[r2SCAN] interfacial B in the Rh(111)/N-TiN(111) coincidence interface (N-terminated TiN), 1 solute per 1.00 nm², 16:13 surface unit cell match, twist angle 13.9°, TiN strain -0.4% and -0.4% (remark: not checked against measurements; an idealized interface, with no sites tried inside the TiN; the host has moments that may be an artifact): free surface segregation energy, bulk Rh interstitial site → Rh fracture surface (negative when surface-bound) = -0.33 eV